Formula & Space group & Case & Method & Remark & Result \\
\hline
(010)-oriented monoclinic HfO$_{2}$ between two (001)-oriented TiN electrodes with O added at an areal density of 3.7 nm⁻² & - & Hf atom (bonded to 5 O at 1.90 to 2.31 Å; 2.3 Å from the defect's centre; 3.0 Å into the monoclinic HfO2(010) from the electrode's outer plane) at an O vacancy (2.0 Å into the monoclinic HfO2(010) from the electrode's outer plane) in a stack & PBEsol ΔSCF on r2SCAN geometries & atoms' shifts narrowly missed their lab check; one small model of the interface; a lower structure may be missing; a final state screened by an electron from the metal, up to 1 eV under the poorly screened one; the shift's zero is unsure by a few tenths of an eV; the frozen core made Hf's shifts 21% too large in test molecules & Hf 4f core-level binding-energy shift ΔE$_{B}$ from the mean peak position 3 to 5.5 Å from the metal in monoclinic HfO$_{2}$(010) with the defect absent -0.17 eV; initial-state component of the Hf 4f CLS vs. the mean line in pristine m-HfO$_{2}$(010) at 3–5.5 Å from the metal 0.19 eV; Hf 4f final-state shift relative to the mean line of defect-free monoclinic HfO$_{2}$(010) between 3 and 5.5 Å from the metal -0.36 eV \\
hafnon (HfSiO$_{4}$) & - & V$_{Hf}$ center, charge -2, atom: Hf with 7 O at 1.96 to 2.22 Å, 3.6 Å from the defect & HSE06 ΔSCF on r2SCAN geometries & such values missed their lab check, which had only other elements; the frozen core may make Hf's shifts 10 to 20% too large & Hf 4f core-level shift relative to the perfect crystal -0.74 eV \\
amorphous HfO2 on amorphous Al2O3 & - & Hf atom (bonded to 6 O at 2.01 to 2.40 Å; 2.3 Å from the defect's centre; 4.8 Å into the amorphous HfO2 from the interface) at an O vacancy (charge +2; 3.1 Å into the amorphous HfO2 from the interface) in a stack & HSE06 ΔSCF & atoms' shifts narrowly missed their lab check; one small model of the interface; the frozen core made Hf's shifts 21% too large in test molecules & Hf 4f chemical shift relative to the same atom in the absence of the defect 0.66 eV \\
HfZrO4 & Pc & N on O's site, polar orthorhombic phase, Hf and Zr in alternate (001) planes, charge -1, on the O site with 2 Hf at 2.12 to 2.24 Å and 2 Zr at 2.15 to 2.26 Å, atom: Hf with 6 O at 2.05 to 2.25 Å and 1 N at 2.09 Å, 2.1 Å from the defect & r2SCAN ΔSCF & such values missed their lab check, which had only other elements; the frozen core may make Hf's shifts 10 to 20% too large & Hf 4f core-level shift relative to the perfect crystal -0.55 eV; initial-state contribution to the Hf 4f core-level shift relative to the perfect crystal -0.45 eV; ΔE$_{B}$(Hf 4f) due to final-state effects (vs. the pristine host) -0.10 eV \\
monoclinic HfO$_{2}$ & - & O$_{i}$-H$_{i}$ complex, charge -1, atom: Hf with 8 O at 2.05 to 2.30 Å, 2.2 Å from the defect & PBEsol ΔSCF on r2SCAN geometries & such values missed their lab check, which had only other elements; the frozen core may make Hf's shifts 10 to 20% too large & Hf 4f core-level shift relative to the perfect crystal -0.32 eV \\
(100)-oriented orthorhombic Hf$_{0.5}$Zr$_{0.5}$O$_{2}$ on amorphous SiO$_{2}$ & - & Hf atom (bonded to 7 O at 2.04 to 2.23 Å; 6.2 Å from the defect's centre; 4.0 Å into the orthorhombic Hf0.5Zr0.5O2 from the interface) at interstitial H (charge +1; 2.2 Å into the orthorhombic Hf0.5Zr0.5O2 from the interface) in a stack & HSE06 ΔSCF & atoms' shifts narrowly missed their lab check; one small model of the interface; the alloy is an ordered stand-in; the frozen core made Hf's shifts 21% too large in test molecules & core-level Hf 4f binding-energy shift (relative to the mean line inside the orthorhombic Hf0.5Zr0.5O2 without the defect) 0.05 eV \\